Calculated properties

At the r²SCAN level, Zn3Ga [I4/mmm] (remark: without LO-TO splitting) shows an ω_max(Γ) of 172 cm-1.

At the PET-OMAD-S (machine-learned potential) level, L12 Pd3Sn [Pm-3m] (-0.75% biaxial strain parallel to (111)) (remark: without LO-TO splitting) shows an ω_max(Γ) of 211 cm-1.

At the DFT-LDA level, Nb2PtNi [P4/mmm] (remark: without LO-TO splitting) shows an ω_max(Γ) of 275 cm-1.

At the PET-OMat-S (machine-learned potential) level, Sc4Al3N7 [R-3m] (remark: without LO-TO splitting) shows an ω_max(Γ) of 712 cm-1.

According to GGA-PBEsol, Tl4Pt2S2TeSe [Cm] (on the lattice of Cs4Pt2S2TeSe) (remark: without LO-TO splitting) has an ω_max(Γ) of 294 cm-1.

According to r²SCAN, Be3ZnSe4 [P-43m] (under 10 GPa) (remark: without LO-TO splitting) has an ω_max(Γ) of 620 cm-1.

At the PET-OMAD-S (machine-learned potential) level, Mg2Be3S2Se3 [R3m] (remark: without LO-TO splitting) shows an ω_max(Γ) of 596 cm-1.

According to PET-OMAD-S (machine-learned potential), CaAg2La [Fm-3m] (remark: without LO-TO splitting) has an ω_max(Γ) of 161 cm-1.

At the r²SCAN level, LiAg3I4 [I-42m] (remark: without LO-TO splitting) shows an ω_max(Γ) of 271 cm-1.

According to rVV10, SnGe3O4 [P1] (+0.75% biaxial strain parallel to (001)) (remark: without LO-TO splitting) has an ω_max(Γ) of 531 cm-1.

According to MEAM (force field), D03-ordered triiron aluminide (+3.6% biaxial strain parallel to (111)) (remark: without LO-TO splitting) has an ω_max(Γ) of 356 cm-1.

At the PET-OMat-S+D3(BJ) (machine-learned potential) level, ZrSn3SSe7 [P3m1] (remark: without LO-TO splitting) shows an ω_max(Γ) of 306 cm-1.